Simulation summary

Zn5Cu4Pd, (110) film, with a thickness of about 8 Å | DFT-HSE06 | work function Φ 4.6 eV
Pd2Te2SeS, B_{Se} defect in a sheet, substitution level 1/4 | HSE06+D3(BJ) (remark: doubtful) | work function Φ 6.3 eV